Computed values

Within r2SCAN, Gd₂HfN₃ (P-3m1, No. 164) (remark: the magnetic order is undecided) is found to have a largest atomic moment of 6.91 μB, a magnetisation of 0.00 T, a size of the spin polarisation at Fermi level of 0.00 % and a lead of parallel spins over the best other order of -3 meV per magnetic atom. Within r2SCAN+rVV10, CrTiTe₅ (P2₁/m, No. 11) is found to have a largest atomic moment of 3.08 μB, a magnetisation of 0.00 T, a size of the spin polarisation at Fermi level of 0.00 % and a lead of parallel spins over the best other order of -6 meV per magnetic atom. Sr₃ZnO (Pm-3m, No. 221) was studied in r2SCAN, where its largest atomic moment equals 0.11 μB, its magnetisation equals 0.00 T, its size of the spin polarisation at Fermi level equals 0.00 % and its lead of parallel spins over the best other order equals -8 meV per magnetic atom. ScCo₃ (Pm-3m, No. 221) was studied in r2SCAN, where its largest atomic moment equals 1.52 μB, its magnetisation equals 0.86 T, its size of the spin polarisation at Fermi level equals 86 % and its lead of parallel spins over the best other order equals 122 meV per magnetic atom.